r2SCAN run on TiCoRhIr in Pmmm finished: computed band gap = 0.00 eV